DFT results

HSE06+D3(BJ) predicts that a W vacancy near the interface of amorphous HfO2 on monolayer WS2 (3.1 Å into the monolayer WS2 from interface 2, at a site bonded to 6 S) (remark: one site in one model; the carrier is trapped on other atoms nearby; this method missed its lab check) has a transition level above valence band of monolayer WS2 (-1/-2) of 1.27 eV, a transition level below conduction band of monolayer WS2 (-1/-2) of 0.79 eV, a transition level above valence band of amorphous HfO2 (-1/-2) of 2.63 eV, a transition level below conduction band of amorphous HfO2 (-1/-2) of 2.93 eV, a transition level above valence band of monolayer WS2 (-2/-3) of 1.80 eV and a transition level below conduction band of monolayer WS2 (-2/-3) of 0.27 eV.